At the r2SCAN shifted to the HSE06 gap level, Cu2CeTl2S4 (C2/m) shows a n (E ∥ b, λ = 589 nm) of 3.28, a principal index of refraction at λ = 589 nm with vibration direction 5° from c of 3.28 and a refractive index nearly perpendicular to (100) at a wavelength of 589 nm of 3.68.

According to r2SCAN+rVV10 shifted to the HSE06 gap, C16H18N4O2 (P-1) has a refractive index at 589 nm for light polarized at 14° to b of 1.55, a real part of the refractive index at 589 nm with the electric field 26° off the a axis of 1.88 and a principal index of refraction at λ = 589 nm with vibration direction 26° from c of 1.91.